DFT results

- Cu3VSe2Te2 (Cmm2), P1 order: MACE-MPA-0 (machine-learned potential) energy difference ΔE with respect to the Cmm2 ordered configuration 0.000 meV/atom
- In₃AlP₂Sb₂ (Amm2): GGA-PBEsol energy difference ΔE with respect to the Cmm2 ordered configuration 5.258 meV/atom